DFT results

beta-gallium oxide, Cu$_\text{Ga}$ center, charge 0, spin 1, on the Ga site with 6 O at a mean 2.00 Å, about Cs symmetry | r²SCAN on HSE06 geometries | summed spin population Σρ(Cu) 1.03 electrons | summed spin population Σρ(Ga) 0.01 electrons | summed spin population Σρ(O) 0.96 electrons
monoclinic HfO2 (space group P21/c), Cu on Hf's site, charge -1, spin 1, about C1 symmetry | HSE (remark: the ground state is unsure) | summed spin population Σρ(Cu) 1.03 electrons | summed spin population Σρ(Hf) 0.00 electrons | summed spin population Σρ(O) 0.97 electrons
rutile titanium dioxide (space group P4$_{2}$/mnm, #136), Cu$_\text{Ti}$ center, charge -1, spin 1, about D2h symmetry | HSE | summed spin population Σρ(Cu) 1.09 electrons | summed spin population Σρ(O) 0.89 electrons | summed spin population Σρ(Ti) 0.02 electrons
α-quartz SiO2 (space group P3221), N on O's site next to interstitial Cu, charge +2, spin 1, about C1 symmetry | r²SCAN on HSE06 geometries | summed spin population Σρ(Cu) 0.69 electrons | summed spin population Σρ(N) 0.91 electrons | summed spin population Σρ(O) 0.41 electrons | summed spin population Σρ(Si) -0.01 electrons
HZO (space group Pc, #7), Cu$_\text{Hf}$ center, polar orthorhombic phase, Hf and Zr in alternate (001) planes, charge -1, spin 1, about C1 symmetry | HSE | summed spin population Σρ(Cu) 1.02 electrons | summed spin population Σρ(Hf) 0.00 electrons | summed spin population Σρ(O) 0.98 electrons | summed spin population Σρ(Zr) 0.00 electrons